We ran hybrid DFT (HSE06) on C11H12F6 (space group P-1) and found that its computed electronic band gap is 4.8 eV.